DFT results

According to r2SCAN + transition-state theory, hydrogen interstitial defect in a-Ga-Zn-O, Ga/Zn = 2/1 (168-atom supercell, sample 7) (remark: a learned potential made the glass; the activation energy is too high, to judge by measurements) has an activation energy of diffusion for the defect in the +1 charge state, 100–400 °C of 1.11 eV and a common logarithm of the pre-exponential diffusion constant D₀ in cm² s⁻¹, charge state +1, 100 to 400 °C of -1.7.